Calculated properties

crystal & symmetry & method & density of states within about 0.4 eV of the Fermi energy [states/eV per atom] \\
\hline
WMoRu2 & P4/mmm & WC & 0.990 \\